Computed values

Task: estimate the DFT-PBE result for a 2D form of Bi$_{2}$Sb$_{4}$Te$_{5}$Se$_{4}$ (remark: doubtful: it includes the strain energy of another functional's geometry).
Answer: E$_{mix}$ (reference: Bi$_{2}$Sb$_{4}$Te$_{9}$ and Bi$_{2}$Sb$_{4}$Se$_{9}$ sheets of the same type) 11.72 meV/atom